{"formula": "TiHfCN", "sg": "R3m", "case": "neutral C-site vacancy (V_C) (next to 6 Ti), 32-atom cell, from the pure elements", "xc": "DFT-PBEsol", "defect formation enthalpy ΔH_f [eV]": 0.99}